Calculated properties

the gas-phase protolysis MoCl5 + CH3C(O)OH → Mo(CH3C(O)O)Cl4 + HCl
functional: ωB97M-V//ωB97X-D3(BJ) (ωB97X-V for some structures)
remark: this method missed its lab check on transition metals' reaction enthalpies
reaction enthalpy at 298 K: -31.8 kJ/mol
Gibbs energy of reaction at 100 °C and 1 bar: -17.0 kJ/mol
Gibbs energy of reaction at 200 °C and 1 bar: -13.0 kJ/mol
Gibbs energy of reaction at 300 °C and 1 bar: -9.1 kJ/mol
Gibbs energy of reaction at 400 °C and 1 bar: -5.3 kJ/mol

gas-phase formation of SiBr3NHC(CH3)3 and HBr from SiBr4 and (CH3)3CNH2 by protonolysis
functional: ωB97M-V//ωB97X-D3(BJ)
reaction enthalpy at 298 K: 0.8 kJ/mol
Gibbs energy of reaction at 100 °C and 1 bar: 6.1 kJ/mol
Gibbs energy of reaction at 200 °C and 1 bar: 8.0 kJ/mol
Gibbs energy of reaction at 300 °C and 1 bar: 9.8 kJ/mol
Gibbs energy of reaction at 400 °C and 1 bar: 11.6 kJ/mol

the gas-phase ligand exchange MoHCp(CO)3 + Al(CH3)3 → MoH(CH3)(CO)3 + Al(CH3)2Cp
functional: r2SCAN-D4//ωB97X-D3(BJ)
remark: not checked against measurements
reaction enthalpy at 298 K: 236.5 kJ/mol

gas-phase ligand exchange between ZrHCl3 and SiH4 to form ZrH2Cl2 and SiH3Cl
functional: PW6B95-D3(BJ)//ωB97X-D3(BJ)
remark: not checked against measurements
reaction enthalpy at 298 K: 127.3 kJ/mol